1. Mn5Pd (space group Cmmm, no. 65), face: (1 3 1): r2SCAN surface energy of the lowest termination of (131) 1.68 J/m², work function of the lowest termination of (131) 4.29 eV